Simulation summary

[DFT-r2SCAN] FeAu (space group P4/nmm): average volume per atom = 14.9 A^3/atom
[DFT-r2SCAN] LiTm2PS2 (space group P-3m1): average volume per atom = 20.4 A^3/atom
[r2SCAN+rVV10] La4SiTe3 (space group Pm-3m): average volume per atom = 32.9 A^3/atom
[DFT-r2SCAN] Nb2Fe2CoSi (space group Cmcm): average volume per atom = 13.4 A^3/atom